Calculated properties

Compound  Symmetry  System  Functional  Remark  m_e* [m_e]
ordered GaP₀.₅As₀.₅  Pm  -1.2% equibiaxial strain in (010)  PBE  -  0.06
InAl₂N₃  Cc  +0.75% equibiaxial strain in (010)  LAK  -  0.27
PbZrO3  Amm2  -2.4% uniaxial strain along [100]  PBE  -  0.36
Cs₂PbGeI₆  Fm-3m  +3% equibiaxial strain in (001)  PBEsol  -  0.14
double perovskite Ba₂ZnMoO₆  -  -  r2SCAN  -  1.51
ordered Sn₀.₅Si₀.₅C₄  P1  P1 ordering, 80% unlike pairs  PBE  -  0.44
ordered Ge₂.₅Si₀.₅N₄  R-3m  -  PBEsol  -  0.40
Al3P2As  I-4m2  -  rev-vdW-DF2  doubtful  0.33